{"compound": "amorphous indium zinc oxide with an atomic In:Zn ratio of 2:1", "system": "In atom (bonded to 5 O; to 6 O without the defect; 2.63 Å from the defect) at an O vacancy holding two H (charge 0; as two H on metals; the missing O was bonded to 4 In; nearest metals In at 1.9 Å, In at 2.1 Å, In at 2.4 Å, In at 2.6 Å and In at 3.4 Å)", "method": "LAK on r²SCAN geometries", "remark": "such values missed their lab check, which had only other elements; a learned potential made the glass; the sign means little, as η is near 1", "¹¹⁵In quadrupolar coupling constant C_Q [MHz]": 198}
{"compound": "nitrogen vacancy with an added hydrogen atom near the interface of Si3N4 deposited on the polar faces of Al0.25Ga0.75N", "system": "1.4 Å into the Al0.25Ga0.75N from interface 1, the metal face, (0001), of Al0.25Ga0.75N against Si3N4", "method": "HSE", "remark": "one site in one model; not checked against measurements", "binding energy (positive if bound) relative to interstitial H 5.8 Å into the Al0.25Ga0.75N, Fermi level at the CBM of Al0.25Ga0.75N [eV]": 0.84}
{"compound": "a-InGaZnO4 model prepared by cooling at 270 K/ps", "system": "O atom (bonded to 2 In and 1 Ga; to 2 In, 1 Ga and 1 Zn without the defect; 3.70 Å from the defect) at an O vacancy (charge +2; the missing O was bonded to 1 In and 2 Ga; nearest metals Ga at 2.0 Å, In at 2.1 Å, In at 2.8 Å, Ga at 3.0 Å and Ga at 3.1 Å)", "method": "HSE06 on r²SCAN geometries", "remark": "such values missed their lab check; a learned potential made the glass", "nuclear quadrupole coupling constant C_Q of ¹⁷O [MHz]": 4.85}
{"compound": "gas-phase ligand exchange WH2Cp2 + Al(N(CH3)2)3 → WH(N(CH3)2)Cp2 + AlH(N(CH3)2)2", "method": "r²SCAN-D4//ωB97X-D3(BJ)", "remark": "not checked against measurements", "ΔHr(T = 298 K) [kJ/mol]": 103.4}